When Co4CuPt3Ni6 (space group P1) is calculated with r²SCAN, the density of states within about 0.4 eV of the Fermi energy is 0.895 states/eV per atom, the degree of spin polarisation around E_F is -68.17 %, the maximum spin magnetic moment on a single atom is 2.107 μB and the mixing energy relative to Co2Pt2Ni3 and Co2Cu2Ni3 in the C2/m structure is 1.376 meV atom⁻¹. We ran r2SCAN+SOC on Au2Ca5 (space group P-1, #2) and found that its density of states within about 0.4 eV of the Fermi energy is 0.758 states/eV per atom. When AgCuGa2Pt4 (space group Cmmm, #65) is calculated with GGA-PBEsol, the density of states within about 0.4 eV of the Fermi energy is 0.263 states/eV per atom and the mixing energy relative to Pt2CuGa and Pt2AgGa in the I4/mmm structure is 10.98 meV atom⁻¹. When Na substituting for Al in theta-Al2Cu (space group I4/mcm) (25% Na) is calculated with r²SCAN, the density of states within about 0.4 eV of the Fermi energy is 0.310 states/eV per atom.